First-principles data

amorphous indium gallium zinc oxide with an atomic ratio of In:Ga:Zn = 1:1:2, O atom (neighbours Ga at 1.88 Å (which has 5 O), Zn at 1.92 Å (4 O), In at 2.10 Å (5 O)), sample 1, generated by quenching, no defect introduced, smeared by 1 eV, energy axis anchored to the peak position measured for ZnO by r2SCAN with half a core hole (remark: such values missed their lab check; a learned potential made the glass) → onset of the O K-edge absorption (where the cross-section reaches 0.25 Mb) 531.54 eV, centroid of the O K-edge absorption (over 528 to 548 eV) 539.16 eV, peak energy of the O K-edge absorption (1st of 5 peaks) 533.8 eV, peak energy of the O K-edge absorption (2nd of 5 peaks) 537.7 eV, peak energy of the O K-edge absorption (3rd of 5 peaks) 539.8 eV, peak energy of the O K-edge absorption (4th of 5 peaks) 541.4 eV
the reaction CH3N(CH2)CH2* → CH3N(CH)CH2* + H* on Al/Rh-terminated RhAl(110) by optB88-vdW//rev-vdW-DF2 (remark: not checked against measurements) → reaction energy (each species adsorbed separately) 0.15 eV
N(Si)2(Ga) dangling-bond defect near the interfaces of Si₃N₄ with the polar faces of Al₀.₂₅Ga₀.₇₅N, 1.1 Å into the amorphous Si3N4 from interface 1, the metal face, (0001), of Al0.25Ga0.75N against Si3N4, total charge 0, reaction: N-H + H′2 → N-H′ + HH′ by RPBE + transition-state theory with a kT/h prefactor (remark: one path at one site in one model; an end point may not be fully relaxed; more than one step, with one saddle converged; not checked against measurements) → log10 of the zero-point-corrected reverse rate per second (at 125 °C) -7.8, log10 of the zero-point-corrected reverse rate per second (at 400 °C) 0.9
gaseous SiH(OH), name: hydrido(hydroxo)silicon by r2SCAN-D4//ωB97X-D3(BJ) (remark: not checked against measurements) → vertical ionization energy 8.83 eV, adiabatic ionization energy 8.48 eV, vertical electron affinity 0.42 eV, adiabatic electron affinity 0.56 eV, anion vertical detachment energy 0.62 eV
Ni substituting for Si at the (011) twin boundary in C54 TiSi2, one solute atom per 1.13 nm², with a the shortest axis and c the longest by PBEsol (remark: not checked against measurements) → segregation energy from a substitutional site in bulk TiSi2 (negative if bound) (most stable site) -0.53 eV
zeta-niobium(V) oxide, Tiᵢ by DD-RSH-CAM (remark: a lower state may be missing; less sure for a partly filled d or f shell; this method missed its lab check) → transition level above valence band (+4/+3) 3.79 eV, transition level below conduction band (+4/+3) 1.18 eV, transition level above valence band (+3/+2) 4.31 eV, transition level below conduction band (+3/+2) 0.66 eV
GaAs (space group F-43m) doped with 6.9×10²⁰ cm⁻³ Se occupying 3.12% of the As sublattice, periodic neutral impurities, r2SCAN lattice of the undoped host, spin-orbit coupling neglected by TASK on r2SCAN geometries (remark: the same calculation in HSE06 missed its lab check) → rise of the absorption edge (undoped host with as many electrons in rigid bands) 0.728 eV, optical effective mass (undoped host with as many electrons in rigid bands) 0.209 m_e, unscreened plasma energy (undoped host with as many electrons in rigid bands) 2.13 eV
c-boron nitride, v_N, +2 charge state, S = 1/2, nearly tetrahedral (Td) symmetry by HSE06 → net spin on all the B atoms 0.81 electrons, net spin on all the N atoms 0.19 electrons
amorphous indium gallium zinc oxide with an atomic ratio of In:Ga:Zn = 4:2:3, O atom (bonded to 2 In, 1 Ga and 1 Zn at 1.89 to 2.32 Å), quenched sample no. 2, free of defects by r2SCAN with semicore states (remark: such values missed their lab check; a learned potential made the glass) → quadrupole coupling C_Q of ¹⁷O -3.43 MHz
dried a-SiO₂ with strained, exposed Si atoms and 1.4 free OH groups per nm², C atom (in C8H11O2Si; bonded to 2 C and Si) of reacted SiPh(OMe)3 (split into C8H11O2Si (on O) and CH3O (on Si)), coverage = 0.69/nm2 by PBEsol ΔSCF on r2SCAN+rVV10 geometries (remark: its lab check passed, but had no case like this; one small patch, and a learned potential made the glass; the surface is metastable, as it has a lower form; other products may be lower) → core-level C 1s binding energy (from the vacuum level of the adsorbate-free surface, calibrated to one measured line) 289.20 eV
hexagonal cobalt in P6₃/mmc, hexagonal, randomly distributed substitutional Si on Co sites, 6.2 per 100 host sites, ferromagnetic initial configuration by PBEsol → mean size of an atom's magnetic moment 1.36 μB, largest size of an atom's magnetic moment 1.58 μB
cyclo[C(CH₂CH₃)(O)CHCHCHCH](ads) + O(ads) → cyclo[C(CH₂CH₃)(O)CHCCHCH](ads) + OH(ads) on Ir(211) by r2SCAN+rVV10//rev-vdW-DF2 (remark: not checked against measurements) → reaction energy (each species adsorbed separately) 0.72 eV
tetragonal Mg₂Ir₅GaB₂ in P4/mbm, tetragonal, structure optimized with r2SCAN by PBEsol + Boltzmann transport with a constant relaxation time (remark: the same calculation in r2SCAN missed its lab check on Hall coefficients for a constant mean free path) → ordinary weak-field Hall coefficient at 295 K (negative if electron-like) (field along a) 2.65 ×10⁻¹⁰ m³/C, ordinary weak-field Hall coefficient at 295 K (negative if electron-like) (field along c) 3.97 ×10⁻¹⁰ m³/C, ordinary weak-field Hall coefficient at 295 K (negative if electron-like) (averaged over directions) 3.09 ×10⁻¹⁰ m³/C
adsorbed CCHC(C)CO on Ru(10-11) by RPBE//rev-vdW-DF2 (remark: the same calculation in rev-vdW-DF2 missed its lab check) → formation energy (against CH4(g), H2O(g) and H2(g)) 7.20 eV
4H-silicon carbide, Hᵢ–Oᵢ, spin-1/2 defect in the 0 charge state, near-C1 symmetry, 4H host by PBEsol on HSE06 geometries (remark: this charge is never the stable one) → net spin on all the C atoms 0.31 electrons, net spin on all the H atoms 0.01 electrons, net spin on all the O atoms 0.01 electrons, net spin on all the Si atoms 0.67 electrons
a free-standing (111) film of 5 cation layers cut from polar orthorhombic (Pca21) HfO2, polar axis c, at -1.5% biaxial strain, with 1 × (OH⁻ added on the positive face and H⁺ added on the negative face) per 44 Å² cell by r2SCAN+rVV10 (remark: the same calculation in HSE06 missed its lab check; sensitive to the arrangement of H; the k-mesh can miss a band edge) → ionisation energy (from the bulk band edge, polarization's positive face) 6.96 eV, ionisation energy (from the bulk band edge, polarization's negative face) 6.65 eV
gaseous CH2ClCH2Cl, name: 1,2-dichloroethane by r2SCAN-D4//ωB97X-D3(BJ) (remark: not checked against measurements) → adiabatic electron affinity (the anion is in loosely held pieces) 0.81 eV, anion vertical detachment energy (the anion is in loosely held pieces) 3.31 eV
BH₃ adsorbed on Mo(110) with an B precoverage of 23.2 nm⁻², 1.12 nm² surface supercell by RPBE//rev-vdW-DF2 (remark: the same calculation in rev-vdW-DF2 missed its lab check on clean surfaces) → adsorption energy (negative if bound) -1.52 eV, change in adsorption energy from the clean surface (positive if weaker) 0.92 eV
a-InGaZnO₄ (cooling rate 270 K/ps), H atom (of a hydroxyl; nearest O at 0.978 and 1.89 Å; its O has In at 2.15 Å (which has 5 O), In at 2.18 Å (6 O), In at 2.43 Å (7 O)) at interstitial H (charge +1; as a hydroxyl; nearest metals In at 2.6 Å, In at 2.7 Å, In at 2.8 Å, Ga at 2.8 Å and Zn at 2.9 Å) by HSE06 on r2SCAN geometries (remark: such values missed their lab check, which had only other elements; a learned potential made the glass; includes a lasting rearrangement of the glass) → quadrupole coupling C_Q of ²H 0.257 MHz, field-gradient asymmetry η 0.04
aqueous equilibrium [Sn(H2O)5]²⁺ + C2H4O7P2⁴⁻ ⇌ [Sn(C2H4O7P2)(H2O)2]²⁻ + 3 H2O, ligand, in any protonation state: 1-hydroxyethane-1,1-diphosphonate by r2SCAN-D4/SMD//B3LYP-D4 with no outer waters (remark: the same calculation in ωB97M-V/SMD missed its lab check; the method's mean absolute error on like measurements is 8.8 log units) → log10 of the binding constant at 25 °C 41.8
CN adsorbate layer on the Si termination of ZrSi₂(021) (axis convention c < a < b), 0.92 nm² surface supercell by RPBE//rev-vdW-DF2 (remark: not checked against measurements; the surface itself rearranges; lies above a mixture of thinner and denser layers in rev-vdW-DF2) → mean formation energy per adsorbate (7.6 per nm², against CH4(g), NH3(g) and H2(g)) 2.94 eV, mean formation energy per adsorbate (9.8 per nm², against CH4(g), NH3(g) and H2(g)) 3.04 eV
the reaction CH3N(C)CH2CH2N(CH3)CH3* → CH3N(C)CH2CH2N(CH2)CH3* + H* on Al/Ni-terminated NiAl(110) by harmonic transition-state theory on rev-vdW-DF2 (remark: this method missed its lab check on barriers) → log10 of the forward rate constant in s⁻¹ (200 °C) -0.8, log10 of the forward rate constant in s⁻¹ (300 °C) 1.5, log10 of the forward rate constant in s⁻¹ (400 °C) 3.2, log10 of the backward rate constant in s⁻¹ (300 °C, per site at unit coverages) 5.1
reaction in water of the NH₂O⁻ anion with the silicon nitride model compound Si(NHSiH₃)₂(OH)-NHSiH₃ to break the Si–N bond, 3 added explicit waters, c(etchant) = 1 mol/L, along the associative path by PBE0-D3(BJ)/SMD//B3LYP-D4 (remark: this method missed its lab check; ωB97M-V's Si-N barriers are far below those from measured etch rates) → Gibbs energy barrier at 25 °C (largest rise from the reactants or any minimum reached first) 59.2 kJ/mol, log10 of the Eyring rate per bond in s⁻¹ (25 °C, 1 mol/L of etchant) 2.4
the gas-phase dissociative ionization e⁻ + AlMe(NH3) → AlMe + NH3⁺ + 2 e⁻ by ωB97M-V//ωB97X-D3(BJ) (remark: not checked against measurements) → thermochemical threshold energy at 0 K 10.51 eV
polar orthorhombic HfO₂ (space group 29) with cation-site Sm at 18.8% and compensating O vacancies on 4.69% of the O sublattice, relaxed lattice parameters and positions (zero stress), one Hf₂₆Sm₆O₆₁ SQS, no configurational averaging by LDA (remark: not checked against measurements; the polar phase is strongly distorted) → Hill bulk modulus 223 GPa, Hill shear modulus 93 GPa
Sb adsorbed on free-standing single-layer 2H-MoTe₂ by HSE06 (remark: such values missed their lab check) → transition level above valence band (+1/0) 0.39 eV, transition level below conduction band (+1/0) 1.18 eV, transition level relative to the vacuum level (+1/0) -4.82 eV
Pca2₁ ZrO₂ with Y on 12.5% and Ta on 12.5% of the cation sites, relaxed lattice parameters and positions (zero stress), one Zr₂₄Y₄Ta₄O₆₄ SQS, no configurational averaging by HSE06 (remark: not checked against measurements) → theoretical band gap (counting any defect levels) 5.25 eV
In₂O₃ in the amorphous phase, In atom (bonded to 6 O; 2.76 Å from the defect) at an O vacancy holding two H (charge +2; as one H on metal and a hydroxyl; the missing O was bonded to 4 In; nearest metals In at 1.9 Å, In at 2.2 Å, In at 2.3 Å, In at 2.5 Å and In at 3.7 Å) by r2SCAN (remark: such values missed their lab check, which had only other elements; a learned potential made the glass; the sign means little, as η is near 1) → quadrupole coupling C_Q of ¹¹⁵In -202 MHz, field-gradient asymmetry η 0.92
S substituting for one Si atom in the outermost atomic layer of Si-terminated PtSi(011), b < a < c setting by r2SCAN+rVV10 on rescaled rev-vdW-DF2 geometries (remark: the same calculation in rev-vdW-DF2 missed its lab check on pure metals; metastable, as the impurity lies lower away from the site) → substitution energy (S taken from gaseous H2S minus H2, Si returned to solid Si) 0.20 eV, segregation energy (from the like site 5.1 Å deep, negative if this site is favored) -1.84 eV
short-circuited TiN(111)/wz-Al₀.₆₇Sc₀.₃₃N(0001)/TiN(111) heterostructure with each electrode terminated by its Ti plane, rock-salt TiN strained to fit a film 16 cation layers thick, ordered alloy with the less common cation in zigzag chains, sharp interfaces, single domain, polarized away from the interface in question by r2SCAN+rVV10 (remark: not checked against measurements; the electrode is strained by up to 5.6%) → areal density of contacts from the film's N to the electrode's Ti 25.3 per nm², shortest length of contacts from the film's N to the electrode's Ti 2.23 Å, mean length of contacts from the film's N to the electrode's Ti 2.31 Å, areal density of contacts from the film's Al to the electrode's Ti 14.5 per nm², shortest length of contacts from the film's Al to the electrode's Ti 2.63 Å, mean length of contacts from the film's Al to the electrode's Ti 2.86 Å
zincite (zinc(II) oxide), N_O–N_O, lowest-energy configuration for each charge state by DD-r2SCAN (remark: not checked against measurements) → transition level above valence band (+2/-1) 2.13 eV, pressure coefficient of the transition level's height above the valence band (+2/-1) -25 meV/GPa, pressure coefficient of the transition level's depth below the conduction band (+2/-1) 40 meV/GPa
La,Y-codoped polar orthorhombic (Pca2_1) ZrO₂ with La on 6.25% and Y on 6.25% of the cation sites and compensating vacancies on 3.12% of the O sites, unstressed, one Zr₂₈La₂Y₂O₆₂ special quasi-random structure, single-domain, long axis labelled 1, positive 3 along the polarization relative to the fluorite parent phase by r2SCAN+rVV10 (remark: not checked against measurements; the polar phase is strongly distorted) → piezoelectric constant d31 13.0 pm/V, piezoelectric constant d32 -8.4 pm/V, piezoelectric constant d15 5.7 pm/V, piezoelectric constant d24 25.1 pm/V